DFT results

- L12 AuCu3, substitutional Al impurity at the Cu site (Al_Cu), 1 of 24 replaced: AM05 (remark: doubtful: it includes the strain energy of another functional's geometry) substitutional energy -0.85 eV
- Au5Cu3Sn8 [P3m1], substitutional Pb impurity at the Sn site (Pb_Sn) (site 6 of 8), 1 of 24 replaced: PET-MAD-S 1.6 (machine-learned potential) substitutional energy 0.14 eV
- clausthalite (lead(II) selenide), substitutional vanadium impurity at the Pb site, 1 of 16 replaced: hybrid DFT (HSE06) substitutional energy -0.77 eV
- HfWO5 [Cc], substitutional Nb impurity at the W site (Nb_W), 1 of 4 replaced: DFT (r2SCAN) (remark: doubtful) substitutional energy -0.37 eV
- HfNb6MoN8 [Pmm2], substitutional Ta impurity at the Nb site (Ta_Nb) (site 3 of 6), 1 of 12 replaced: hybrid DFT (HSE06) substitutional energy 0.08 eV
- TiAu3Zn2 [P4/mmm], substitutional Li impurity at the Zn site (Li_Zn), 1 of 8 replaced: PET-OMat-S (machine-learned potential) substitutional energy -0.79 eV
- FeSeS [P21/c], P substituting for S, 1 in 8: PET-OMat-S (machine-learned potential) substitutional energy 0.06 eV
- Ge5SSe3Te [R3m], substitutional Sn impurity at the Ge site (Sn_Ge) (next to 3 S), 1 of 20 replaced: DFT (PBEsol) substitutional energy -0.39 eV
- TiAu2Al [Fm-3m], substitutional Ag impurity at the Au site (Ag_Au), 1 of 16 replaced: r²SCAN+rVV10+SOC substitutional energy 0.57 eV
- CrPt4Cu3 [C2/m], substitutional Ni impurity at the Cu site (Ni_Cu) (next to 4 Cr and 8 Pt), 1 of 12 replaced: MACE-MPA-0 (machine-learned potential) substitutional energy 0.04 eV
- ThFe2Ge2 [I4/mmm], substitutional Bi impurity at the Ge site (Bi_Ge), 1 of 10 replaced: OFR2 (remark: doubtful: it includes the strain energy of another functional's geometry) substitutional energy 1.92 eV
- AgCuS [Cmcm], Br substituting for S, 1 in 8: hybrid DFT (HSE06) (remark: doubtful: it includes the strain energy of another functional's geometry) substitutional energy 1.61 eV
- Hf2Zr3Se7Te3 [P1], substitutional P impurity at the Se site (P_Se) (site 4 of 7), 1 of 14 replaced: HSE06+D3(BJ) substitutional energy 1.80 eV
- RuCo2CuAl4 [P4/mmm], substitutional Ga impurity at the Co site (Ga_Co) (site 1 of 2), 1 of 8 replaced: DFT (PBEsol) substitutional energy 1.64 eV
- Nb3S4 [P6_3/m], substitutional Sb impurity at the Nb site (Sb_Nb), 1 of 12 replaced: DFT (PBEsol) substitutional energy 4.21 eV
- VRh6Al [P4/mmm], substitutional Ni impurity at the Rh site (Ni_Rh) (site 2 of 2), 1 of 24 replaced: PET-OMat-S (machine-learned potential) substitutional energy 0.14 eV